First-principles data

rhombohedral Nb2CrFe3 (R-3m, No. 166)
functional: r2SCAN
formation enthalpy: 0.02 eV per atom

La2Pd4Zn3 (Cmce)
functional: r2SCAN
formation enthalpy: -0.73 eV per atom